DFT results

Rb3NaAu2Sb2 (Pm, monoclinic), with the lattice vectors of K3NaAu2Sb2; DFT (PBEsol); shear modulus (Hill average): 9.35 GPa; Young's modulus (Hill average): 25.26 GPa; Poisson's ratio (Hill average): 0.350; longitudinal speed of sound in a polycrystal: 2.571 km/s; transverse speed of sound in a polycrystal: 1.234 km/s
MnRu2Li (Fm-3m, cubic); MACE-MPA-0 (machine-learned potential) (remark: not the ground state); shear modulus (Hill average): 67.36 GPa; Young's modulus (Hill average): 177.0 GPa; elastic constant C11: 217.9 GPa; elastic constant C12: 129.2 GPa; elastic constant C44: 89.14 GPa; Poisson's ratio (Hill average): 0.314
InAl3NAs3 (Pmm2, orthorhombic); MACE-MPA-0 (machine-learned potential); shear modulus (Hill average): 27.61 GPa; Young's modulus (Hill average): 74.65 GPa; Poisson's ratio (Hill average): 0.352; Vickers hardness (empirical estimate): 4.169 GPa; longitudinal speed of sound in a polycrystal: 5.239 km/s; transverse speed of sound in a polycrystal: 2.504 km/s
Ba2PbScTi2O9 (P-3m1, trigonal); MACE-MPA-0 (machine-learned potential); shear modulus (Hill average): 71.78 GPa; Young's modulus (Hill average): 183.1 GPa; elastic constant C11: 237.6 GPa; elastic constant C12: 87.11 GPa; elastic constant C13: 84.26 GPa; elastic constant C33: 238.5 GPa
Li2TlAsS4 (I-42m); DFT (PBEsol); shear modulus (Hill average): 14.27 GPa; Young's modulus (Hill average): 37.14 GPa; elastic constant C11: 61.17 GPa; elastic constant C12: 33.28 GPa; elastic constant C13: 19.30 GPa
LaW2Si2C (P4/mmm, tetragonal); MACE-MPA-0 (machine-learned potential); shear modulus (Hill average): 88.68 GPa; Young's modulus (Hill average): 229.6 GPa; elastic constant C11: 361.2 GPa; elastic constant C12: 149.5 GPa; elastic constant C13: 103.2 GPa; elastic constant C33: 271.9 GPa
RhNi3Al4 (P4/mmm, tetragonal); PET-OMat-S (machine-learned potential); shear modulus (Hill average): 61.86 GPa; Young's modulus (Hill average): 164.9 GPa; elastic constant C11: 192.2 GPa; elastic constant C12: 159.3 GPa; elastic constant C13: 139.9 GPa; elastic constant C33: 217.4 GPa
Cs5CuO2Te (P4/mmm, tetragonal); DFT (PBEsol); shear modulus (Hill average): 7.27 GPa; Young's modulus (Hill average): 19.48 GPa; elastic constant C11: 35.16 GPa; elastic constant C12: 9.30 GPa; elastic constant C13: 14.06 GPa
CdHg3Te4 (R3m, rhombohedral); DFT (PBEsol); shear modulus (Hill average): 13.94 GPa; Young's modulus (Hill average): 37.63 GPa; elastic constant C11: 64.84 GPa; elastic constant C12: 32.73 GPa; elastic constant C13: 28.06 GPa; elastic constant C33: 68.63 GPa
B8 BaO; DFT (LDA); shear modulus (Hill average): 33.66 GPa; Young's modulus (Hill average): 89.00 GPa; elastic constant C11: 124.5 GPa; elastic constant C12: 72.59 GPa; elastic constant C13: 44.16 GPa; vs lab value: BaO (cubic, Fm-3m): shear modulus 36 GPa (single crystal, 298 K, Hill average from single-crystal moduli)
AuAg3 (Pmm2, orthorhombic); EAM (force field); shear modulus (Hill average): 33.35 GPa; Young's modulus (Hill average): 90.83 GPa; Poisson's ratio (Hill average): 0.362; longitudinal speed of sound in a polycrystal: 3.478 km/s; transverse speed of sound in a polycrystal: 1.618 km/s; elastic Debye temperature: 211.1 K
NiTi2Ge2 (C2/m, monoclinic); SevenNet-l3i5 (machine-learned potential); shear modulus (Hill average): 48.91 GPa; Young's modulus (Hill average): 130.6 GPa; Poisson's ratio (Hill average): 0.335; longitudinal speed of sound in a polycrystal: 5.447 km/s; transverse speed of sound in a polycrystal: 2.716 km/s; elastic Debye temperature: 367.8 K
Zr2Co3NiSi4 (C222, orthorhombic); SevenNet-l3i5 (machine-learned potential); shear modulus (Hill average): 61.12 GPa; Young's modulus (Hill average): 165.2 GPa; Poisson's ratio (Hill average): 0.351; longitudinal speed of sound in a polycrystal: 6.432 km/s; transverse speed of sound in a polycrystal: 3.078 km/s; elastic Debye temperature: 431.2 K
TaNb3N4 (C2/m); PET-OMat-S (machine-learned potential); shear modulus (Hill average): 176.3 GPa; Young's modulus (Hill average): 449.1 GPa; highest zone-centre vibration of the computed cell: 643.1 cm⁻¹; energy relative to the Pmm2 order: -0.889 meV/atom; Poisson's ratio (Hill average): 0.274; longitudinal speed of sound in a polycrystal: 7.584 km/s
CoNi3Cu2 (P-3m1, trigonal); EAM (force field); shear modulus (Hill average): 74.97 GPa; Young's modulus (Hill average): 193.9 GPa; elastic constant C11: 282.5 GPa; elastic constant C12: 106.8 GPa; elastic constant C13: 81.90 GPa; elastic constant C33: 299.1 GPa
LiCuIn2Se2S2 (C2, monoclinic); PET-OMAD-S+D3(BJ) (machine-learned potential); shear modulus (Hill average): 16.92 GPa; Young's modulus (Hill average): 45.96 GPa; Poisson's ratio (Hill average): 0.358; longitudinal speed of sound in a polycrystal: 3.958 km/s; transverse speed of sound in a polycrystal: 1.861 km/s; elastic Debye temperature: 221.9 K
CuAu5Ga2Bi2 (P3m1); PET-OMat-S (machine-learned potential); shear modulus (Hill average): 9.26 GPa; Young's modulus (Hill average): 26.40 GPa; elastic constant C11: 89.99 GPa; elastic constant C12: 70.96 GPa; elastic constant C13: 38.26 GPa; elastic constant C33: 76.70 GPa
CuGa2PS2 (I-4m2, tetragonal); PET-MAD-S 1.6 (machine-learned potential); shear modulus (Hill average): 37.86 GPa; Young's modulus (Hill average): 97.54 GPa; elastic constant C11: 138.8 GPa; elastic constant C12: 32.59 GPa; elastic constant C13: 60.18 GPa; elastic constant C33: 107.5 GPa
Hg3ZnS4 (Amm2, orthorhombic), with the lattice vectors of Hg3ZnSe4; Stillinger-Weber (force field) (remark: doubtful: a control may not isolate what it is meant to, or may not be quite as described); shear modulus (Hill average): 26.06 GPa; Young's modulus (Hill average): 66.65 GPa
Zn4SSe2Te (C222, orthorhombic); PET-OMat-S (machine-learned potential); shear modulus (Hill average): 26.91 GPa; Young's modulus (Hill average): 69.23 GPa; Poisson's ratio (Hill average): 0.286; longitudinal speed of sound in a polycrystal: 4.244 km/s; transverse speed of sound in a polycrystal: 2.322 km/s; elastic Debye temperature: 266.9 K
TiV5Cr2 (I4/mmm, tetragonal); SevenNet-l3i5 (machine-learned potential); shear modulus (Hill average): 38.51 GPa; Young's modulus (Hill average): 108.3 GPa; elastic constant C11: 275.8 GPa; elastic constant C12: 155.9 GPa; elastic constant C13: 151.2 GPa; elastic constant C33: 271.1 GPa
CoPd4Ni2Ag (P4mm, tetragonal); EAM (force field); shear modulus (Hill average): 48.80 GPa; Young's modulus (Hill average): 132.9 GPa; elastic constant C11: 239.1 GPa; elastic constant C12: 99.39 GPa; elastic constant C13: 142.8 GPa; elastic constant C33: 187.8 GPa
Mo2WN (P63/mmc, hexagonal); SevenNet-0 (machine-learned potential); shear modulus (Hill average): 49.61 GPa; Young's modulus (Hill average): 140.2 GPa; elastic constant C11: 358.2 GPa; elastic constant C12: 269.6 GPa; elastic constant C13: 215.0 GPa; elastic constant C33: 331.0 GPa
RbKZnSe (F-43m, cubic); DFT (PBEsol); shear modulus (Hill average): 9.21 GPa; Young's modulus (Hill average): 23.48 GPa; elastic constant C11: 25.46 GPa; elastic constant C12: 13.33 GPa; elastic constant C44: 12.19 GPa